First-principles data

rock-salt scandium arsenide (Fm-3m, no. 225), ion: Sc, by: vacancy, directions: 1 by r2SCAN (on a learned potential's structures, which DFT didn't relax again where its forces were small, with any size correction from that potential's own relaxations) => migration barrier for Sc by vacancies along the easiest path 2.73 eV